At the DFT (PBEsol) level, a neutral native O interstitial (O(i)) in MnVP2O8F2 (space group P-1, #2) (28-atom cell, from the pure elements) shows a ΔEf of 1.79 eV. According to DFT-LDA, a neutral Re vacancy (V(Re)) (site 3 of 4) in Sc3URe8 (space group P3m1, #156) (36-atom cell, from the pure elements) (remark: doubtful: it includes the strain energy of another functional's geometry) has a ΔEf of 2.82 eV. According to DFT (PBEsol), a neutral N-on-C antisite (site 2 of 2) in Tl2CN2 (space group P-1) (30-atom cell, from the pure elements) has a ΔEf of 1.69 eV. At the DFT (PBEsol) level, a neutral Ge vacancy (V(Ge)) (site 1 of 8) in Sn5Ge8Si (space group Cm, #8) (42-atom cell, from the pure elements) shows a ΔEf of 1.40 eV. At the DFT (r2SCAN) level, a neutral In vacancy (V(In)) (next to 3 As and 1 Sb) in In3GaAs3Sb (space group Pmm2, #25) (32-atom cell, from the pure elements) shows a ΔEf of 2.37 eV. At the r²SCAN+SOC level, a neutral C vacancy (V(C)) in MgY3C (space group Pm-3m, #221) (40-atom cell, from the pure elements) shows a ΔEf of 1.20 eV. According to DFT (r2SCAN), a neutral Cu-on-Sn antisite (5-fold site) in Au2CuSn4 (space group C2/m) (28-atom cell, from the pure elements) has a ΔEf of 1.09 eV. At the hybrid DFT (HSE06) level, a neutral Zr vacancy (V(Zr)) (14-fold site) in Zr4PtCu (space group P4/mmm, #123) (24-atom cell, from the pure elements) (remark: doubtful: it includes the strain energy of another functional's geometry) shows a ΔEf of 3.45 eV. At the SevenNet-0 (machine-learned potential) level, a neutral vanadium vacancy (Vac(V)) (next to 1 Ti and 13 V) in TiV7 (space group R-3m, #166) (32-atom cell, Ti-rich) shows a ΔEf of 1.85 eV. At the OFR2 level, a neutral In vacancy (next to 4 Sb) in In2Al2AsSb3 (space group Pm) (32-atom cell, from the pure elements) (remark: doubtful: it includes the strain energy of another functional's geometry) shows a ΔEf of 2.36 eV. At the SCAN level, a neutral P vacancy (V(P)) in MgBe2P2 (space group P-3m1, #164) (45-atom cell, from the pure elements) shows a ΔEf of 4.16 eV. At the DFT (r2SCAN) level, a neutral Y vacancy (V(Y)) (next to 12 Pt and 4 Y) in CaY3Pt8 (space group P3m1, #156) (36-atom cell, from the pure elements) shows a ΔEf of 2.29 eV. At the PET-OMAD-S+D3(BJ) (machine-learned potential) level, a neutral Mg-on-Zn antisite (Mg(Zn)) (site 3 of 3) in MgZn3S2Se2 (space group Pm, #6) (32-atom cell, from the pure elements) shows a ΔEf of -1.19 eV. At the r²SCAN+rVV10 level, a neutral I vacancy (V(I)) in KSrBrI2 (space group Cmcm, #63) (30-atom cell, from the pure elements) (remark: doubtful: it includes the strain energy of another functional's geometry) shows a ΔEf of 4.21 eV. At the DFT (PBEsol) level, a neutral W-on-Ir antisite (W(Ir)) in Nb6WIr (space group Amm2, #38) (32-atom cell, from the pure elements) (remark: doubtful) shows a ΔEf of 1.43 eV. At the DFT (r2SCAN) level, a neutral Sn-on-Ag antisite (Sn(Ag)) (site 1 of 7) in AuAg12Sn3 (space group Amm2, #38) (32-atom cell, from the pure elements) shows a ΔEf of 0.44 eV.